First-principles data

regular Si-Si bond with added F near the interface of nitrided SiO2 on Si(001), 1.2 Å deep in Si, measured from interface 1 / HSE06 (remark: one site in one model; not checked against measurements) / binding energy relative to an isolated F atom with the Fermi level at the Si valence band maximum (positive = bound): 4.67 eV / BE relative to gas-phase atomic F (E_F = (E_C + E_V)/2 of Si, positive = favorable binding): 4.10 eV / energy required to remove F as a free atom with E_F at the bottom of the Si conduction band: 4.06 eV
an O vacancy with added F near the interface of amorphous SiO2 on amorphous InGaZnO4, 0.7 Å into the amorphous InGaZnO4 from interface 2 / HISS (remark: one site in one model; not checked against measurements) / detachment energy of fluorine as a free atom, with the charge state staying at +1: 6.12 eV
regular C-C bond with added F near the interface of SiO2 on the polar faces of 4H-SiC (model 4), Si-face (0001) 4H-SiC under study at interface 1 with SiO2, defect depth 1.1 Å in the 4H-SiC / HISS (remark: one site in one model; the passivant doesn't stay bonded at the defect; not checked against measurements) / detachment energy of fluorine as a free atom, with the charge state staying at -1: 5.40 eV / binding energy relative to an isolated F atom with the Fermi level at midgap of 4H-SiC (positive = bound): 2.57 eV / E_bind(F) (isolated-atom reference, exothermic positive, E_F = E_CBM of 4H-SiC): 4.40 eV
defect complex of an oxygen vacancy and an added fluorine atom near the a-Al2O3/a-InGaZnO4 heterointerface, z = 1.5 Å into amorphous InGaZnO4, with z = 0 at interface 1 / HISS (remark: one site in one model; the carrier is trapped on other atoms nearby; not checked against measurements) / detachment energy of fluorine as a free atom, with the charge state staying at +1: 6.20 eV / detachment energy of fluorine as a free atom when the Fermi level lies at the conduction band edge of amorphous InGaZnO4: 5.82 eV
defect complex of an oxygen vacancy and an added fluorine atom near the a-HfO2/a-In2O3 heterointerface, z = 2.4 Å into amorphous In2O3, with z = 0 at interface 1 / HISS (remark: one site in one model; a lower structure may be missing; not checked against measurements) / E_b(F) at E_F = E_V of a-In2O3 (vs. free F atom, E_b > 0 means bound): 2.00 eV / E_bind of F (isolated-atom reference, positive = stable against loss of the atom), E_F at mid-gap of amorphous In2O3: 3.48 eV / detachment energy of fluorine as a free atom when the Fermi level lies at the conduction band edge of amorphous In2O3: 4.96 eV